{"compound": "gas-phase reaction Sn(SiH3)Cl3 → SnCl3 + SiH3", "method": "a collision-limit estimate on ωB97M-V//PBE0-D3(BJ)", "remark": "not checked against measurements", "log10 of an upper bound on the high-pressure rate constant in s⁻¹ at 200 °C": -11.4, "log10 of an upper bound on the high-pressure rate constant in s⁻¹ at 300 °C": -6.2, "log10 of an upper bound on the high-pressure rate constant in s⁻¹ at 400 °C": -2.5}